Calculated properties

Calculations on a Cl atom (in Cl3H5HfN3Ti; bonded to Ti; accepting 2 H bonds from N) of the adsorbed product of the step Hf-N-H* + TiCl4 → Hf-N-TiCl3* + HCl (earlier: HfCl4 binds at N-H and loses Cl as HCl, then NH3 replaces the grafted group's Cl with NH2, releasing HCl (three times)) on β-Si3N4(0001) surface with 6.0 NH2 and 6.0 NH groups per nm² (surface coverage 0.67 nm⁻²) with r²SCAN on r²SCAN+rVV10 geometries (remark: the product may have lower forms) yield a Bader charge of Cl (ground state) of -0.74 e, a Bader charge of Cl (with the core hole, counting its charge) of 0.01 e and an adsorbate's gain of Bader electrons with the core hole (which overstates the charge transfer) of 0.15.